Computed values

Formula & Space group & Case & Theory & Calculated band gap [eV] \\
\hline
SrAl2HfO6 & Imm2 & +2% biaxial strain in the (100) plane & PBE & 4.13 \\
HfGeO4 & Cmmm & +3% biaxial strain in the (001) plane & MS2 & 1.95 \\